With optB88-vdW//rev-vdW-DF2, we obtain for NH₂NH adsorbed on Ru(0001) already carrying 6.9 Cl adatoms per square nanometre (supercell area of 1.02 nm²) (remark: the same calculation in rev-vdW-DF2 missed its lab check on clean surfaces) an E_form using NH₃ gas and H₂ gas as references of 0.74 eV and an E_ads − E_ads(clean surface), positive if weaker of 0.67 eV. With ωB97X-D3(BJ), we obtain for gaseous Mg(thd) (name: (2,2,6,6-tetramethyl-3,5-heptanedionato)magnesium) a Hirshfeld partial charge on magnesium of 0.30 e, a Hirshfeld charge on the 2,2,6,6-tetramethyl-3,5-heptanedionato ligand of -0.30 e, a Mg Hirshfeld spin population of 0.94 and a Hirshfeld spin population on the 2,2,6,6-tetramethyl-3,5-heptanedionato ligand of 0.06. With r²SCAN+rVV10, we obtain for MoOCl4 adsorbed on hydroxylated monoclinic ZrO₂(1̄11) facet bearing 4.5 bridging OH groups per square nanometer (surface cell area 1.33 nm²) (remark: includes a rearrangement of the surface) a closest approach of the molecule's Mo to any surface O atom of 2.06 Å, a closest approach of the molecule's Cl to any surface Zr atom of 2.64 Å, a closest approach of the molecule's Cl to any surface H atom of 2.12 Å, a maximum Mo-Cl bond strain in the molecule on adsorption of 14 % and a Bader net charge of the adsorbate of -0.42 e. With r²SCAN+rVV10, we obtain for AlN (wurtzite), In content 8.33% and Y content 8.33% of cation sites (fully relaxed, single Al₄₀In₄Y₄N₄₈ SQS) a Bader charge of Al (average) of 2.49 e, a Bader charge of In (average) of 1.55 e, a Bader charge of Y (average) of 1.96 e and a Bader charge of N (average) of -2.37 e. Calculations on the reaction Al* + 3 F* + 2 Hdmae(g) → Al vacancy + AlF(dmae)2(g) + 2 HF(g) (dmae = 2-dimethylaminoethoxide) at a top Al atom (originally bonded to 3 O and 3 F) on fluorinated α-Al₂O₃ (0001) surface with an F coverage of 15.3 nm⁻² (1.37 nm² supercell) with HSE06-D3(BJ)//r²SCAN+rVV10 (remark: r2SCAN+rVV10 missed its lab check on which materials etch) yield an energy change of the overall reaction per etched atom of 3.61 eV. Calculations on the gas-phase dissociation tBuF⁺ → CH3CF(CH2)CH3 + H⁺ (parent molecule: tert-butyl fluoride) with ωB97M-V//ωB97X-D3(BJ) (remark: not checked against measurements) yield a dissociation energy at 0 K of 7.45 eV. With binary-encounter-Bethe (BEB) theory on Hartree-Fock orbitals with an ωB97M-V threshold, we obtain for gaseous Cu(OH)(dmap) (name: (1-dimethylamino-2-propoxo)(hydroxo)copper) (remark: not checked against measurements; Hartree-Fock's electronic state may differ from DFT's) a total electron-impact ionization cross section at 10 eV of 0.186 Å², a total electron-impact ionization cross section at 12 eV of 0.551 Å², a total electron-impact ionization cross section at 15 eV of 1.85 Å², a total electron-impact ionization cross section at 20 eV of 5.51 Å², a total electron-impact ionization cross section at 30 eV of 11.6 Å² and a total electron-impact ionization cross section at 50 eV of 17.6 Å². With DFT-PBEsol, we obtain for the 180° domain wall on (21-30) in wurtzite AlN (an IDB* with a kink every 2½ cells, whose step moves those kinks, at -3% biaxial strain across the polar axis) (remark: not checked against measurements) a DW energy of 333.1 mJ/m², a Peierls barrier of the domain wall per unit area of 254.5 mJ/m² and a domain-to-domain polarization change, ΔP of 297.9 μC/cm². Calculations on aqueous [Al(C6H5O)(H2O)5]²⁺ (octahedral, singlet, ligand bound by 1 phenolic O; ligand, in any protonation state: phenolate) with B3LYP-D4/C-PCM with no outer waters yield an O-H bond distance (most positive H) of 0.973 Å, a vibrational ZPE of 582.3 kJ/mol and an Al coordination number of 6. With PBEsol on HSE06 geometries, we obtain for chromium at the hafnium position in m-HfO₂ (charge +2, spin 1, about C1 symmetry, nucleus: Cr with 6 O at 1.65 to 2.18 Å, part of the defect and with the most spin) (remark: a lower, rearranged state exists; not a gapped ground state in this method) a N↑ − N↓ in the atom's Voronoi cell of 1.024 electrons. With r²SCAN+rVV10, we obtain for the etch step (*Ge)2(*GeH)GeH + H2(g) → (*Ge)2GeH2 + *GeH2 (H2 breaking the Ge-Ge dimer bond) on H-Ge(100) surface (2×1, 1 H on each dimer atom) (cell area 1.28 nm²) a Ge-H distance at the transition state (a bond that the reaction forms, shorter of two) of 2.22 Å, a Ge-H distance at the transition state (a bond that the reaction forms, longer of two) of 2.71 Å, a scissile H–H bond length in the transition-state geometry of 0.78 Å, a scissile Ge–Ge bond length in the transition-state geometry of 3.86 Å and a lower limit on the imaginary-mode frequency νi at the saddle point of 291 1/cm. Calculations on Al substituting for Ni at the asymmetric 52.2° grain boundary (3 -4 0)/(2 -11 10) (Σ75) in CsCl-type NiAl (lowest arrangement found, 3.25 antisite atoms per nm²) with DFT-r2SCAN (remark: not checked against measurements) yield a segregation energy averaged over the antisite atoms (from a substitutional site in bulk NiAl, negative = favourable) of -1.39 eV. With r²SCAN+rVV10, we obtain for the reaction Si2H5* → SiH2* + SiH3* (decomposition of an adsorbed fragment; the group's SiH3 moves to a surface Si atom that is three or more bonds from its site, and its Si atom bonds to a surface Si atom that is bonded to its site) at neighbouring atoms of two dimers in one row (Si-Si2H5 and Si-H) on otherwise clean Si(001)-2×1 (2.36 nm² cell) (remark: a bare dimer is flat rather than buckled in some state; an unconfirmed saddle) a Si-Si distance at the transition state (a bond that the reaction forms, shorter of two) of 2.55 Å, a Si-Si distance at the transition state (a bond that the reaction forms, longer of two) of 3.92 Å, a R(Si-Si) in the transition-state geometry, bond broken of 2.57 Å and a minimum possible magnitude of the imaginary frequency at the saddle point of 268 1/cm. With r²SCAN-D4/SMD//B3LYP-D4, we obtain for the aqueous cleavage of the Hf-O bond of Hf(OH)3-OTi(OH)3 (a cluster model of doped or mixed HfO2) by HF with H3O⁺ (with 3 extra waters treated explicitly, 1 mol L⁻¹ preassembled etchant, metal first coordinates the incoming group) (remark: this method missed its lab check; in ωB97M-V/SMD it lies below a neighboring minimum, so is no barrier from that side; includes the metal's uptake of water; the metal may hold too few waters; forms with a further bridge, which can be much lower, were left out) a G_rel of the 2nd TS (2 H transfers, T = 25 °C, zero at isolated reactants) of -89.2 kJ/mol. With HSE06 on r²SCAN geometries, we obtain for an O atom (neighbours Ga at 1.85 Å (which has 3 O), Ga at 1.87 Å (4 O), In at 2.45 Å (5 O); 2.32 Å from the defect) at an O vacancy holding one H (charge 0; as H on metal; the missing O was bonded to 3 In and 1 Ga; nearest metals In at 1.8 Å, In at 2.4 Å, Ga at 2.5 Å, In at 3.5 Å and In at 3.6 Å) in amorphous phase of In-Ga-Zn-O with 2:1:1 cation stoichiometry (remark: a learned potential made the glass; this form is never the stable one in HSE06) an atomic s spin population ρs in the PAW sphere of 0.004 electrons and a p-electron spin moment of the atom within its PAW sphere of 0.074 electrons. Calculations on Sn substituting for Ga together with added H near the amorphous SiO₂/amorphous InGaZnO₄ interface (structural model 2) (2.5 Å from interface 1 on the amorphous InGaZnO₄ side) with DFT-HSE06 (remark: one site in one model; includes a wider rearrangement of the stack; not checked against measurements) yield a binding energy relative to interstitial H 5.0 Å into amorphous InGaZnO₄, bound positive, Fermi level at the amorphous InGaZnO₄ valence band edge of -0.26 eV, a hydrogen binding energy with respect to interstitial H 5.0 Å into amorphous InGaZnO₄ (positive = bound), Fermi level in the middle of the amorphous InGaZnO₄ band gap of -0.26 eV and an EB, positive when bound, relative to interstitial H 5.0 Å deep in amorphous InGaZnO₄, EF = E_CBM of amorphous InGaZnO₄ of -0.26 eV. With PBEsol ΔSCF on r²SCAN+rVV10 geometries, we obtain for a surface W atom (bonded to 10 W, and to Si and Cl of the adsorbate; 0.1 Å above the adsorbate-free surface's top heavy atom; one of 2 alike) beside reacted SiH2Cl2 (split into SiH2 (on W) and 2 × Cl (on W)) on clean W(110) (surface coverage 0.88 nm⁻²) (remark: its lab check passed, but had no case like this; other products may be lower) a W 4f7/2 binding energy (referenced to the Fermi level, calibrated to one measured line) of 31.30 eV and a W 4f7/2 core-level shift with respect to the substrate line of -0.09 eV. Calculations on the lithium-nitrogen pair (Li_Zn–N_O) in monoclinic InGaZnO₄ (P2/m) (Ga and Zn ordered in rows, charge +3, spin 1/2, on the O site with 2 Ga and 2 Zn at a mean 1.99 Å, about C1 symmetry, nucleus: O with 1 N at 1.32 Å and 2 In at 2.22 to 2.46 Å, 1.32 Å from the atom with the most spin) with DD-PBE0 on HSE06 geometries yield an isotropic hyperfine interaction with the oxygen-17 nucleus of -21.7 MHz, an electron–nuclear dipolar coupling constant T for ¹⁷O (A∥ = A_iso + 2T) of -35.3 MHz, a ¹⁷O CQ of -11.1 MHz and a N↑ − N↓ in the atom's Voronoi cell of 0.193 electrons. Calculations on fcc Cu(100) roughened by a compact island of about half a monolayer of its own atoms (surface unit cell of area 102 Å²) with DFT-r2SCAN (remark: not checked against measurements) yield a share of surface-reflected electrons that conserve k∥ of 0.30 and an interband reflection probability of electrons of 0.00. With one-shot HSE06 on r²SCAN+rVV10 orbitals and geometries, we obtain for a free-standing (100) film of 6 cation layers cut from polar orthorhombic (Pca21) HfO2 (polar axis c, 1×2 cell, bare, doped with 2 Al for Hf and 1 O vacancy per 51 Å² cell, dopants in the middle layers) (remark: not checked against measurements; the doped film is only metastable; the k-mesh can miss a band edge) an ionization potential (IP) at the face with the higher vacuum level of 8.45 eV, an ionization energy (IE) on the side with the lower vacuum energy of 8.11 eV, an E_vac − E_CBM at the surface with the higher vacuum level of 3.11 eV, an E_vac − E_CBM on the side where the vacuum level is lower of 2.78 eV and a theoretical band-gap energy (counting any surface states) of 5.34 eV. Calculations on atomic H adsorbed on 4H-SiC(000-1), with one H on each top C atom (coverage of 1.02 nm⁻²) with HSE06-D3//r²SCAN+rVV10 (remark: not checked against measurements) yield an energy of adsorption, negative when adsorption is favorable of -0.03 eV and an adsorption energy E_ads, with ½ E(H₂) as the adsorbate reference of 2.23 eV. Calculations on an N vacancy with added F near the interface of pseudomorphic Al0.25Ga0.75N on GaN(0001) (at a depth of 1.6 Å in GaN, measured from interface 1 between its Ga face (0001) and Al₀.₂₅Ga₀.₇₅N) with DFT-HSE06 (remark: one site in one model) yield a net spin polarization N↑ − N↓ in charge state +2 of 0.00 μ_B, a shortest bond length of the F atom, to Ga, charge state +2 of 2.185 Å and an IAO charge of the F atom, charge state +2 of -0.44 e. Calculations on gaseous Ru(EtCp)Me(CO)2 with PBE0-D3(BJ) yield a dipole moment μ of 3.74 D, a HOMO level of -6.58 eV, a theoretical frontier orbital energy gap of 5.96 eV, a zero-point vibrational correction of 513.9 kJ/mol, a standard molar entropy S°_m(298 K) of 490 J/(mol K) and a harmonic wavenumber of the strongest infrared band of 2064 1/cm. Calculations on the aqueous HCl etch reaction that breaks the In-O bond of [In(OH)₃-OSi(OH)₃]⁻ (In-silicate model cluster) (with 3 extra waters treated explicitly, 1 mol L⁻¹ preassembled etchant, metal first coordinates the incoming group) with PBE0-D3(BJ)/SMD//B3LYP-D4 (remark: this method missed its lab check; includes the metal's uptake of water; the metal may hold too few waters; forms with a further bridge, which can be much lower, were left out) yield a relative free energy of the product complex (PC) at 25 °C, with the sum of the isolated reactants set to zero of -56.9 kJ/mol. With HSE06 ΔSCF on r²SCAN+rVV10 geometries, we obtain for a surface O atom (bonded to Si, and to Si of the adsorbate; 0.1 Å above the adsorbate-free surface's top heavy atom) beside the adsorbed product of the step O-SiH2I* + H2O → O-SiH2(OH)* + HI (earlier: SiH2I2 binds at O-H and loses I as HI) on α-cristobalite SiO2(101) with 4.9 single silanols per nm² (coverage 0.61 per nm²) (remark: its lab check passed, but had no case like this; the product may have lower forms) an O 1s binding energy (referenced to the vacuum level of the adsorbate-free surface, calibrated to one measured line) of 537.93 eV and an O 1s core-level shift with respect to the substrate line of -0.02 eV. Calculations on an In atom (bonded to 3 C, and to 3 Ir of the surface) of intact adsorbed InMe3 on Ir(111)-(2×2) with 0.25 ML of O in fcc sites (surface coverage 0.98 nm⁻²) with r²SCAN ΔSCF on r²SCAN+rVV10 geometries (remark: its lab check passed, but had no case like this; its calibration, in a metal, may not carry over; at best metastable, as a reacted form is lower) yield an In 3d5/2 binding energy (referenced to the Fermi level, calibrated to one measured line) of 442.53 eV. With r²SCAN+rVV10, we obtain for Si substituting for Al at the coincidence interface of NiAl(110) with two sheets of graphene (solute density one per 1.04 nm², 9:20 coincidence cell, 30° rotation, graphene strained by 0.8% and -1.2%) (remark: not checked against measurements; an idealized interface, with no sites tried inside the graphene) a fracture-surface segregation energy of a substitutional solute relative to bulk NiAl, solute on the NiAl side (negative if bound) of -0.27 eV. With RPBE//rev-vdW-DF2, we obtain for the decomposition of surface-bound AlH₂Br to surface-bound AlH₂ and bromine adatom on Mo(110) (remark: this method puts whole depositions too far uphill) a ΔE of reaction with adsorbates at infinite separation of -0.13 eV. Calculations on gaseous SbCl3(OH2) (name: aquatrichloroantimony) with r²SCAN-D4//ωB97X-D3(BJ) (remark: not checked against measurements) yield an ionisation energy (vertical) of 9.99 eV, an adiabatic IP of 9.51 eV, an EA_v of 0.32 eV, an adiabatic electron affinity for forming the anion as weakly bound fragments of 1.98 eV and a vertical detachment energy of the anion (weakly bound fragments) of 3.86 eV. Calculations on the reaction Rh(acac)(CO)* → Rh(acac)* + CO* on Si-terminated MnP-type RhSi(011) (axes b < a < c) (acac: acetylacetonate) with optB88-vdW//rev-vdW-DF2 (remark: the same calculation in rev-vdW-DF2 missed its lab check) yield an ETS − EIS, with the adsorbed reactant as initial state of 0.95 eV. With r²SCAN+rVV10, we obtain for GaN (wurtzite), Be content 8.33% and Zr content 8.33% of cation sites (fully relaxed, single Ga₄₀Be₄Zr₄N₄₈ SQS) (remark: not checked against measurements) a thickness-extensional coupling factor squared, k_t² of 2.8 %. Calculations on gaseous FNO⁻ (doublet, much stretched, anion of: nitrosyl fluoride) with ωB97X-D3(BJ) yield a Hirshfeld partial charge on nitrogen of -0.15 e, a Hirshfeld partial charge on oxygen of -0.22 e, a Hirshfeld partial charge on fluorine of -0.63 e, a N Hirshfeld spin population of 0.64, an O Hirshfeld spin population of 0.35 and a F Hirshfeld spin population of 0.00.